At the HSE06-D3(BJ)//r²SCAN+rVV10 level, a neutral P atom on As's site in clean GaAs(001)-c(4×4)β, strained by −3.0% in its plane (1.20 nm² simulation cell) (remark: r2SCAN+rVV10 missed its lab check) shows a segregation energy to the first (surface) atomic layer, referenced to the eighth layer (negative if favorable) of 0.43 eV, a segregation energy from the eighth atomic layer to the second atomic layer (a fourfold site next to two anions) (negative if favourable) of 0.09 eV, a segregation energy from the eighth atomic layer to the second atomic layer (a threefold site next to one anion) (negative if favourable) of 0.27 eV, a segregation energy from layer 8 to layer 4, negative if favorable of -0.10 eV and an E_seg(8→6) (negative = favourable) of 0.01 eV. At the HSE06 on r²SCAN geometries level, an O atom (bonded to 4 In at 2.06 to 2.43 Å) in amorphous InGaO_x (In/Ga = 2/1) (melt-quench model no. 4, without defects) (remark: such values missed their lab check; a learned potential made the glass) shows a nuclear quadrupole coupling constant C_Q of ¹⁷O of -4.46 MHz. According to PBEsol, the band of the C-C stretch of CH bonded to two C and Rh (mixed with the skeletal bend at Rh bonded to two C and 9 Rh; the 2nd highest in wavenumber of 3 such; one mode per cell) at the reacting site after the step RuCp2 → Ru(C5H5)* + C5H5* on bare Rh(111) surface (slab model with a cell area of 1.0 nm²) (remark: not checked against measurements; the product may have lower forms) has an IR intensity per cell from the dynamic dipole normal to the surface of 0.4 km/mol. At the r²SCAN+rVV10 level, the band of the C-H stretch of CH3 bonded to N (one mode per cell) at the reacting site after the step N-Hf(NH2)(NEtMe)2* + NH3 → N-Hf(NH2)2(NEtMe)* + HNEtMe (earlier: Hf(NEtMe)4 binds at N-H and loses NEtMe as HNEtMe, then NH3 replaces the grafted group's NEtMe with NH2, releasing HNEtMe) on β-Si3N4(0001) with surface densities of 6.0 nm⁻² for NH2 and 6.0 nm⁻² for NH (slab model with a cell area of 1.5 nm²) (remark: not checked against measurements; the product may have lower forms) shows an IR intensity per cell from the dynamic dipole normal to the surface of 53 km/mol. At the PBEsol on r²SCAN geometries level, Nb_Zr substitutional defect in amorphous Ru50Zr50 (unweighted average over sites) (remark: not checked against measurements; a learned potential made the glass; only 1 site gave a value) shows an E_sub with μ_Nb and μ_Zr set to the bulk elements of 0.71 eV. According to r²SCAN+rVV10, a surface Si atom (bonded to F and 2 Si, and to C of the adsorbate; 1.4 Å below the adsorbate-free surface's top heavy atom) beside reacted HCOOH (inserted into a surface Si-Si bond) on fluorine-passivated Si(100)-2×1 surface with a single F on every dimer atom (coverage 0.85 × 10¹⁴ cm⁻²) (remark: other products may be lower) has a Si–F bond length of 1.61 angstrom, a length of the shortest silicon–silicon bond of 2.34 angstrom, a maximum Si–Si bond length of 2.36 angstrom and a surface–adsorbate Si–C bond length of 1.93 angstrom. At the TASK level, interstitial H near the interface of Si3N4 on Si(111) (0.6 Å into the amorphous Si3N4 from interface 1, bonded to 1 N at charge +1, bonded to 1 Si at charge -1) (remark: one site in one model; a metastable level in HSE06; its rebonding leaves an atom further out short of a bond; the same calculation in HSE06 missed its lab check) shows an Et − Ev (0/-1), Si of 0.35 eV. At the r²SCAN level, an O atom (bonded to 1 Ga and 2 Zn; 2.94 Å from the defect) at an O vacancy holding two H (charge 0; as two H on metals; the missing O was bonded to 1 Ga and 3 Zn; nearest metals Ga at 1.8 Å, Zn at 2.0 Å, Zn at 2.7 Å, Zn at 2.8 Å and Zn at 3.1 Å) in amorphous GaZnO_x (Ga/Zn = 1/5) (remark: such values missed their lab check; a learned potential made the glass) shows a nuclear quadrupole coupling constant C_Q of ¹⁷O of 5.47 MHz and a quadrupolar asymmetry parameter ηQ of 0.71. At the DD-PBE0 on HSE06 geometries level, Al on B's site next to N on B's site in h-BN in P63/mmc (at the measured lattice, charge +1, spin 1/2, about C1 symmetry, nucleus: Al with 4 N at 1.74 to 2.04 Å, part of the defect, 2.75 Å from the atom with the most spin) (remark: the sign means little, as η is near 1) shows an aluminum-27 nuclear quadrupole coupling eQV_zz/h of 13.1 MHz. At the rev-vdW-DF2//r²SCAN+rVV10 level, the etch reaction CaF2(s) + HNMe2(g) → CaF(NMe2)(g) + HF(g) of bulk crystalline CaF2 in Fm-3m (remark: only r2SCAN+rVV10 has a lab check's verdict) shows an overall reaction energy per atom removed of 5.74 eV. At the r²SCAN level, an In atom (bonded to 5 O; 3.73 Å from the defect) at an O vacancy with one H 3.1 Å away (charge -1; as H on metal; the missing O was bonded to 4 In; the metals nearest to the vacant site are In at 1.7 Å, In at 1.9 Å, In at 2.2 Å, In at 3.1 Å and In at 3.7 Å) in amorphous phase of In-Ga-Zn-O with 10:1:1 cation stoichiometry (remark: such values missed their lab check, which had only other elements; a learned potential made the glass; it may ionize in a larger cell; metals trap two of the electrons, and in HSE06 such forms are almost never as stable as charge +1) shows a quadrupole coupling constant C_Q of ¹¹⁵In of -98 MHz and a quadrupolar asymmetry parameter ηQ of 0.61. According to PBEsol ΔSCF on r²SCAN+rVV10 geometries, a C atom (in C3H9OSi; bonded to 3 H and Si; one of 2 alike) of the adsorbed product of the step O-H* + SiMe3(OMe) → O-SiMe2(OMe)* + CH4 on non-crystalline SiO2 carrying 4.1 OH per nm² of surface (coverage 0.69 × 10¹⁴ cm⁻²) (remark: not checked against measurements; one small patch, and a learned potential made the glass; the surface is metastable, as it has a lower form; the product may have lower forms) has a C 1s XPS binding-energy shift relative to C bonded to 3 H and Si in gas-phase trimethylmethoxysilane of 0.05 eV. According to one-shot HSE06 on r²SCAN+rVV10 orbitals and geometries, a free-standing (001) film of 6 cation layers cut from monoclinic (P21/c) ZrO2 (2×1 cell, bare, doped with 1 Ta for Zr and 1 N for O per 54 Å² cell, dopants in the middle layers) (remark: not checked against measurements; the k-mesh can miss a band edge) has an IP (surface with the higher vacuum level) of 8.68 eV, a surface ionization potential on the side where the vacuum level lies lower of 8.51 eV, an E_vac − E_CBM at the surface with the higher vacuum level of 3.56 eV, an EEA on the low-vacuum-level side of the slab of 3.39 eV and a computed bandgap (counting any surface states) of 5.12 eV. At the transition-state theory with Eckart tunneling on r²SCAN-D4//ωB97X-D3(BJ) level, the gas-phase reaction MoOCl4 + SiH3OSiOSiH3 → MoO(SiCl(OSiH3)2)Cl3 (second reactant: a molecular model of a twofold Si, which is a silylene; surface modeled: silica) (remark: not checked against measurements; overstated, as the saddle lies below the reactants) shows a log10(k∞/cm³ molecule⁻¹ s⁻¹) at 100 °C of -9.6, a log10(k∞/cm³ molecule⁻¹ s⁻¹) at 200 °C of -9.6, a log10(k∞/cm³ molecule⁻¹ s⁻¹) at 300 °C of -9.9 and a log10(k∞/cm³ molecule⁻¹ s⁻¹) at 400 °C of -10.5. At the LAK on r²SCAN geometries level, an O atom (bonded to 2 In and 2 Zn; 3.09 Å from the defect) at an O vacancy holding two H (charge +2; as one H on metal and a hydroxyl; the missing O was bonded to 3 In and 1 Zn; nearest metals In at 2.1 Å, In at 2.1 Å, Zn at 2.5 Å, In at 2.6 Å and Zn at 3.2 Å) in amorphous phase of In-Ga-Zn-O with 2:1:3 cation stoichiometry (remark: such values missed their lab check; a learned potential made the glass) shows a nuclear quadrupole coupling constant C_Q of ¹⁷O of -1.02 MHz. According to PBEsol + harmonic transition-state theory on rescaled r²SCAN geometries and vibrations, an added chlorine atom in amorphous Ti35Si22N43 (averaged over cells, tunneling neglected) (remark: not checked against measurements; a site's energy may be too low, if the glass itself settled; a most stable site has a host atom moved to another place, and a lower one may have been missed; mostly host atoms move at a saddle, so the prefactor is poor; the glass itself settled at a site, which makes this unsure; the chain of hops may not join up in DFT; for H in metallic glasses such barriers are mostly above the measured ones; a learned potential made the glass; may be off by several orders of magnitude) has a log10 diffusivity (m²/s, 25 °C) of -67.3, a log10 diffusivity (m²/s, 100 °C) of -55.2 and a log10 diffusivity (m²/s, 400 °C) of -33.7.